Task: estimate the HSE06 result for Co₂AlGe₂ (P3̄m1, trigonal) (remark: doubtful: it includes the strain energy of another functional's geometry).
Answer: formation energy from the elements -0.11 eV per atom

Task: estimate the HSE06 result for the (110) surface of V5Sb4 (I4/m) (13.8 Å film).
Answer: DOS near EF (about ±0.2 eV) 0.500 states/eV per atom

Q: What does PET-MAD-S 1.6 (machine-learned potential) give for the (001) HfNb₂Sb surface (Cmcm, orthorhombic) (7.1 Å slab)?
A: The surface energy σ is 2.02 J/m².

Q: What does r²SCAN give for a neutral native Ag interstitial in Ag₄Zn₂Al (Cmmm, orthorhombic) (vs. pure elements, 28 atoms/cell) (remark: doubtful: it includes the strain energy of another functional's geometry)?
A: The formation energy is -0.13 eV.

Q: What does MACE-MPA-0+D3(BJ) (machine-learned potential) give for Sn substituting for Ag in chalcopyrite AgAlS₂ (substituted fraction x = 1/8)?
A: The ΔE_sub is 0.91 eV.

Task: estimate the PBEsol result for the (112̄0) Nb₄V₂Mo₃ surface (P3̄m1, trigonal) (9.0 Å slab).
Answer: surface energy σ 2.67 J/m²

Task: estimate the PBEsol result for TiCuB (Cmcm).
Answer: DOS near EF (about ±0.4 eV) 0.320 states/eV per atom

Q: What does SevenNet-0 (machine-learned potential) give for N substituting for O (site 4 of 8) in ordered Hf₀.₅Ti₀.₅GeO₄ (Cm, monoclinic) (substituted fraction x = 1/24)?
A: The ΔE_sub is 4.36 eV.